tetragonal La₂Sc₂Sn₂N (space group I4/mmm, tetragonal); MS-PBEl; energy of formation -1.14 eV per atom
tetragonal PbSiAs₂ (space group I4̄2d, tetragonal); DFT-LDA; energy of formation 0.08 eV per atom
rhombohedral SrCaPtAl (space group R3m, rhombohedral); mBEEF; energy of formation -0.72 eV per atom
cubic Li₃VTe₄ (space group P4̄3m, cubic); PET-MAD-S 1.6 (machine-learned potential); energy of formation -0.76 eV per atom
rhombohedral RuCu₅ (space group R32, rhombohedral); HSE06 hybrid DFT (remark: doubtful: it includes the strain energy of another functional's geometry); energy of formation 0.25 eV per atom
AuInS2 (space group P-4m2); GGA-PBEsol; energy of formation -0.28 eV per atom
monoclinic K₃BP₂ (space group C2/c, monoclinic); vdW-DF; energy of formation -0.60 eV per atom
monoclinic ZrSn₂S₄Se₂ (space group Cm, monoclinic); DFT-LDA (remark: doubtful: it includes the strain energy of another functional's geometry); energy of formation -0.77 eV per atom